Simulation summary

With r2SCAN, we obtain for InZnZr in P63/mmc, no. 194 an interband imaginary permittivity ε″ at 0.5 eV of 19, an interband imaginary permittivity ε″ at 0.75 eV of 25, an interband imaginary permittivity ε″ at 1 eV of 28, an interband imaginary permittivity ε″ at 1.25 eV of 27, an interband imaginary permittivity ε″ at 1.5 eV of 21 and an interband imaginary permittivity ε″ at 2 eV of 17.

With r2SCAN, we obtain for CoInPtZr in F-43m, no. 216 an interband imaginary permittivity ε″ at 3 eV of 17 and an interband imaginary permittivity ε″ at 5 eV of 11.